Simulation summary

1. antipolar orthorhombic (Pbca) Hf0.5Zr0.5O2 with Er on 6.25% of the cation sites and compensating vacancies on 1.56% of the O sites, clamped to the polar phase's (111) plane at -2% biaxial strain, in its own lowest orientation, one quasi-random Hf15Zr15Er2O63 cell: r2SCAN+rVV10 effective coordination number of Er 6.4, mean bond length of Er 2.228 Å, effective coordination number of Hf 6.8, mean bond length of Hf 2.119 Å, effective coordination number of Zr 6.7, mean bond length of Zr 2.131 Å